HSE run on cubic MgZn3Se4 (P-43m, cubic), interstitial P atom (P_i), ordered alloy (remark: a lower state may be missing; the guest may have taken a host atom's site; the host's gap may be too narrow; this method missed its lab check) finished: transition level above valence band (+3/+1) = 0.31 eV, transition level below conduction band (+3/+1) = 2.33 eV